First-principles data

- PbSnTe3 (space group R3m), (11-20) slab, 6.5 Å film: DFT-PBE γ_surf 0.22 J m-2
- TiNbN2 (space group I41/amd), (001) slab, 6.4 Å film: DFT (LDA) (remark: doubtful: it includes the strain energy of another functional's geometry) γ_surf 1.74 J m-2